LAK with a full core hole on r2SCAN geometries gives a random O atom in amorphous In-Ga-Zn oxide (In:Ga:Zn = 2:3:1) (defect-free) (remark: such values missed their lab check; a learned potential made the glass) a mean O K-edge absorption centroid energy of the 3 O atoms bonded to 2 Ga and 2 Zn (window 528–548 eV, broadening 1 eV, energy scale calibrated to the measured peak of ZnO) of 538.84 eV, an O K-edge XAS centroid (528–548 eV, 1 eV broadening, calibrated to the measured ZnO peak, averaged over the 4 O sites bonded to 3 Ga) of 538.79 eV, a mean O K-edge absorption centroid energy of the 9 O atoms bonded to 2 In and 1 Ga (window 528–548 eV, broadening 1 eV, energy scale calibrated to the measured peak of ZnO) of 538.48 eV, a mean O K-edge absorption centroid energy of the 3 O atoms bonded to 2 In and 2 Ga (window 528–548 eV, broadening 1 eV, energy scale calibrated to the measured peak of ZnO) of 538.61 eV, an O K-edge XAS centroid (528–548 eV, 1 eV broadening, calibrated to the measured ZnO peak, averaged over the 6 O sites bonded to 2 In, 1 Ga and 1 Zn) of 538.41 eV and a mean O K-edge absorption centroid energy of the 13 O atoms bonded to 1 In and 2 Ga (window 528–548 eV, broadening 1 eV, energy scale calibrated to the measured peak of ZnO) of 538.57 eV. HSEsol predicts that the Al$_\text{Si}$–F$_\text{O}$ center in zircon-type ZrSiO$_{4}$ (in its lowest form at each charge) (remark: not checked against measurements) has a relaxation volume in charge state -1 with the Fermi level at the valence band maximum of 8.9 Å^3 and a relaxation volume for q = -1, E$_{F}$ at the CBM of 4.8 Å^3. r2SCAN on r2SCAN+rVV10 geometries gives a free-standing (101) film of 6 cation layers cut from tetragonal (P42/nmc) ZrO2 (indexed on a 3.6 × 3.6 × 5.2 Å cell, with 2 H2O taken up on each face, doped with 2 Al for Zr and 1 O vacancy per 45 Å² cell, dopants in the second cation layer) (remark: the same calculation in r2SCAN+rVV10 missed its lab check; includes a lasting rearrangement of the host; the doped film is only metastable with the dopants in the middle) a dopant segregation energy referenced to the central layers of the film (negative values favour segregation) of -0.366 eV per Al. HSE06 on r2SCAN geometries predicts that an O atom (bonded to 4 Zn; 3.88 Å from the defect) at an O vacancy holding two H (charge 0; as two H on metals; the missing O was bonded to 3 In and 1 Zn; nearest metals In at 1.7 Å, Zn at 2.3 Å, In at 2.4 Å, In at 2.7 Å and In at 3.6 Å) in amorphous oxide of In and Zn in the atomic ratio 1:3 (remark: such values missed their lab check; a learned potential made the glass) has a C_Q (e²qQ/h) of ¹⁷O of -2.62 MHz.